{"formula": "Tl₂ZnSiTe₄ (110)", "sg": "I-42m, no. 121", "xc": "r2SCAN meta-GGA", "remark": "may be polar", "surface formation energy [J/m^2]": 0.43}